Simulation summary

a-InGaZnO4 (cooling rate 270 K/ps), Ga atom (bonded to 4 O; 3.89 Å from the defect) at an O vacancy holding one H (charge +1; as H on metal; the missing O was bonded to 1 In, 1 Ga and 1 Zn; nearest metals Ga at 1.8 Å, Zn at 1.9 Å, In at 2.2 Å, Zn at 3.2 Å and Ga at 3.2 Å) | HSE06 on r2SCAN geometries (remark: such values missed their lab check; a learned potential made the glass) | quadrupole coupling C_Q of ⁷¹Ga: -15.2 MHz